First-principles data

Formula & Space group & System & Functional & K_0 [GPa] & observed \\
\hline
tetragonal ZrNbCN & P4/mmm, #123 & - & rev-vdW-DF2 & 270 & - \\
rhombohedral Co2PtNi & R3m, #160 & - & EAM (force field) & 184 & - \\
fcc Pd & - & - & PBEsol & 204 & bulk modulus = 189 GPa (fcc, 293 K, adiabatic) \\
cubic BaTiO3 & - & pressure: 4 GPa, initial space group: Imma & LDA & 216 & BaTiO3 (cubic perovskite, Pm-3m) at ambient pressure: bulk modulus = 200 GPa \\
Ti2GaAl & P4/mmm & - & MACE-MPA-0 (machine-learned potential) & 125 & - \\
monoclinic Sr2SiN2Cl2 & C2/m, #12 & - & r2SCAN+rVV10 & 44 & - \\
tetragonal ordered Cd0.5Zn0.5Se & P-4m2, #115 & - & Stillinger-Weber (force field) & 59 & - \\
rhombohedral In4NP2As & R3m, #160 & - & PBE & 61 & - \\
tetragonal MoReS6 & P4/m, #83 & - & PBEsol & 125 & - \\
cubic ScNiBi & F-43m, #216 & cell parameters taken from ScNiSb & PBEsol & 134 & - \\
GaAlAsSb & P3m1 & - & PET-MAD-S 1.6 (machine-learned potential) & 59 & - \\
trigonal ordered InTe0.25Se0.5S0.25 & P3m1, #156 & - & r2SCAN+rVV10 & 27 & - \\